Computed values

BeHgS2(100) (Pmn21, no. 31), film thickness 7.4 Å / DFT-HSE06 / theoretical band gap 2.98 eV
Mg3Au2Ag2 (R-3m, no. 166) / EAM (force field) (remark: without LO-TO splitting) / maximum zone-center phonon frequency (no LO-TO splitting) 313 1/cm